1. KCu2Se2 (space group I4/mmm), (105) surface: r2SCAN+rVV10 vacuum work function 4.0 eV
2. Li2Ti5N6 (space group R-3m), (0001) surface: DFT (PBEsol) vacuum work function 2.6 eV
3. Nb6AlSb (space group Pm-3), (201) surface: DFT (PBEsol) vacuum work function 4.1 eV
4. MgNi (space group P4/mmm), (211) surface, no spin: r2SCAN meta-GGA vacuum work function 3.7 eV
5. Zr2CN (space group C2/m), (31-1) surface: r2SCAN meta-GGA vacuum work function 2.6 eV
6. Ti2Nb3Cu2 (space group I4/mmm), (112) surface: r2SCAN meta-GGA vacuum work function 4.2 eV
7. TiP-type HfAs (space group P63/mmc), (10-12) surface: r2SCAN meta-GGA vacuum work function 3.5 eV
8. Ta2WTc (space group Fm-3m), (331) surface: r2SCAN meta-GGA vacuum work function 4.4 eV